First-principles data

Within PET-OMAD-S (machine-learned potential), a neutral vacant carbon site in Nb4ZnSnC2 in P-6m2, hexagonal (32-atom supercell, elemental reference states) is found to have a formation energy of 2.58 eV.
A neutral vacant aluminum site (site 2 of 2) in ZnAl2Se3Te in P1, triclinic (35-atom supercell, elemental reference states) was studied in WC (remark: doubtful: it includes the strain energy of another functional's geometry), where its formation energy equals 4.35 eV.
Within r2SCAN+D3(BJ)-ATM, a neutral O vacancy (2-fold site) in ZnV2O6 in Amm2 (36-atom cell, from the pure elements) (remark: doubtful: the cell isn't fully relaxed) is found to have a formation energy of 4.64 eV.
A neutral Ti vacancy (next to 5 Al, 7 Cu and 4 Ti) in TiCuAl in Amm2 (36-atom cell, from the pure elements) was studied in r2SCAN+D3(BJ)-ATM, where its formation energy equals 2.98 eV.
Within PET-OMat-S (machine-learned potential), a neutral vacant selenium site (next to 3 Cr) in Cr3GaHfSe8 in R3m, rhombohedral (26-atom supercell, elemental reference states) is found to have a formation energy of 2.14 eV.
Within r2SCAN+rVV10, a neutral scandium-on-chromium antisite defect in RbScCr2O8 in C2/m, monoclinic (36-atom supercell, elemental reference states) (remark: doubtful: it includes the strain energy of another functional's geometry) is found to have a formation energy of 1.05 eV.
Neutral interstitial zirconium in Zr4ZnGa in I422, tetragonal (24-atom supercell, elemental reference states) was studied in HSE06 (remark: doubtful: it includes the strain energy of another functional's geometry), where its formation energy equals 3.94 eV.
A neutral vacant tellurium site (site 3 of 3) in BeHg6Te7 in R3, rhombohedral (28-atom supercell, elemental reference states) was studied in r2SCAN, where its formation energy equals 1.31 eV.
Within WC, a neutral vacant tin site (site 2 of 4) in Sn4GeSi9 in Cm, monoclinic (42-atom supercell, elemental reference states) (remark: doubtful: it includes the strain energy of another functional's geometry) is found to have a formation energy of -0.44 eV.
A neutral tellurium-on-tungsten antisite defect (next to 6 S) in W3MoS6Te2 in P-6m2, hexagonal (36-atom supercell, elemental reference states) was studied in rev-vdW-DF2, where its formation energy equals 5.25 eV.
Within HSE06, a neutral vacant copper site in YPd8Cu4 in C2/m, monoclinic (26-atom supercell, elemental reference states) (remark: doubtful: it includes the strain energy of another functional's geometry) is found to have a formation energy of 1.29 eV.
A neutral vacant tungsten site in TiW2 in Fd-3m, cubic (Ti-rich case, periodic cell with 24 atoms) was studied in mBEEF (remark: doubtful: it includes the strain energy of another functional's geometry), where its formation energy equals 3.80 eV.
Within LDA, neutral interstitial sodium in CsNaHgS2 in C2/m, monoclinic (30-atom supercell, elemental reference states) (remark: doubtful: it includes the strain energy of another functional's geometry) is found to have a formation energy of 0.32 eV.
A neutral vacant titanium site (site 2 of 2) in WTi2IrO8 in Cmm2, orthorhombic (24-atom supercell, elemental reference states) was studied in HSE06 (remark: doubtful: it includes the strain energy of another functional's geometry), where its formation energy equals 8.85 eV.
A neutral P vacancy (next to 4 Ga) in Ga4AlP2As3 in P1 (30-atom cell, from the pure elements) was studied in SevenNet-l3i5 (machine-learned potential), where its formation energy equals 2.77 eV.
A neutral vacant titanium site in TiAl6 in C2/m, monoclinic (Ti-rich case, periodic cell with 56 atoms) was studied in PBEsol, where its formation energy equals 1.84 eV.
Within r2SCAN, a neutral vacant copper site (site 2 of 2) in CaMg6Cu6 in C2/m, monoclinic (26-atom supercell, elemental reference states) is found to have a formation energy of 1.23 eV.
A neutral La vacancy in LaNiAgSi2 in P4/nmm (30-atom cell, from the pure elements) was studied in PBEsol, where its formation energy equals 5.08 eV.
A neutral Zn-on-Hg antisite in HgZn2SSe2 in Cm (36-atom cell, from the pure elements) was studied in HSE06, where its formation energy equals -1.17 eV.
Within r2SCAN, a neutral Mo vacancy in MoFe4Pt in F-43m (24-atom cell, from the pure elements) (remark: doubtful) is found to have a formation energy of 2.35 eV.
Within rVV10, a neutral vacant hydrogen site (site 3 of 4) in H4MnPO5F in P-1, triclinic (24-atom supercell, elemental reference states) is found to have a formation energy of 1.07 eV.
Within r2SCAN, a neutral vacant niobium site in FeNbF6 in Fm-3m, cubic (32-atom supercell, elemental reference states) (remark: doubtful: the run may have ended in a false, metastable or unconverged electronic or spin state) is found to have a formation energy of 6.03 eV.
Within PBEsol, a neutral N vacancy (site 2 of 3) in BaZrWN4 in P21/m (28-atom cell, from the pure elements) is found to have a formation energy of 3.36 eV.
Within HSE06, neutral interstitial lanthanum in BaLaBi in I4/mmm, tetragonal (30-atom supercell, elemental reference states) (remark: doubtful: it includes the strain energy of another functional's geometry) is found to have a formation energy of 2.01 eV.